DFT results

- V_O + 2 H near the a-Al$_{2}$O$_{3}$/a-InGa$_{3}$Zn$_{2}$O$_{8}$ interface, 1.2 Å deep in a-Al$_{2}$O$_{3}$, measured from interface 1: TASK (remark: one site in one model; one charge is only metastable; the glass itself may hold the carrier; includes a wider rearrangement of the stack; the same calculation in HSE06 missed its lab check) thermodynamic charge-state transition energy (+2/0) measured from the valence band top of amorphous InGa$_{3}$Zn$_{2}$O$_{8}$ 2.96 eV